DFT results

monoclinic ZrO2 (space group P2_1/c, monoclinic), F–Al complex (F_O–Al_Zr), charge +1, spin 1/2, on the O site with 3 Zr at a mean 2.09 Å, about C1 symmetry, nucleus: F with 2 Zr at 2.22 to 2.23 Å and 1 Al at 2.38 Å, part of the defect, 2.64 Å from the atom with the most spin
functional: HSE
remark: a lower, rearranged state exists; in a test radical the isotropic part was over 25% off the all-electron value
smallest-magnitude principal value of the ¹⁹F hyperfine tensor: -12.0 MHz
principal value of A(¹⁹F) with the second-largest magnitude: -12.1 MHz
principal fluorine-19 hyperfine coupling of greatest magnitude: 16.5 MHz
core-polarization contribution to the isotropic ¹⁹F hyperfine constant: -4.49 MHz